* IrAl (Pm-3m), W on Al's site at the antiphase boundary on (110), with a shift of 1/2[1-11], after sliding sideways from the ideal structure: RPBE on r²SCAN geometries (remark: not checked against measurements; the reference site may not be converged) segregation energy at the site closest to the fault plane (negative = bound) -1.597 eV